| formula | method | remark | result | lab value |
|---|---|---|---|---|
| Rh/AlSb (001) | r²SCAN with HSE06 band edges | this method failed a lab check: a barrier's change between two contacts on one III–V crystal; this method failed a lab check: a barrier's change between two nitrides or other such compounds on Si or Ge | electron barrier 1.04 eV; hole barrier 0.53 eV | - |
| film of ScAlN2 (010) [Pmc21] [wurtzite (10-10)] on CaO (100) [Fm-3m] | r²SCAN+rVV10 with HSE06 band edges | - | valence offset (film less substrate) 1.44 eV; conduction offset (film less substrate) 0.34 eV | - |
| ZrGe2 on β-Ga2O3(100) | r²SCAN | - | interface energy -1.14 J/m² | - |
| Nb (110) bonded to BaO-terminated BaZrO3 (001) (cubic perovskite structure) | r²SCAN+rVV10 | - | spacing 2.50 Å | - |
| Fm-3m CsH(100) on Immm CsO(010) | r²SCAN+rVV10 | - | work of separation 0.38 J/m²; shortest distance across 2.70 Å; interface dipole -0.53 eV | - |
| MgS (100) [Fm-3m] on a BaCu2S2 (100) [Pnma] substrate | r²SCAN+rVV10 | - | work of separation 0.89 J/m²; shortest distance across 2.25 Å; interface dipole -1.02 eV | - |
| film of CdSe (0001)A [P63mc] on ZnTe (111)B [F-43m] | r²SCAN+rVV10 with HSE06 band edges | - | valence offset (film less substrate) -0.73 eV; conduction offset (film less substrate) -1.30 eV | the interface of ZnTe with CdSe: valence band offset 0.64 eV (ZnTe's edge is the higher, film), conduction band offset 1.35 eV (ZnTe's edge is the higher, film) |
| ML BiOCl/Cu (111) interface | r²SCAN+rVV10 with HSE06 band edges | this method failed a lab check: a barrier's change between two contacts, against spectra | hole barrier 3.798 eV | - |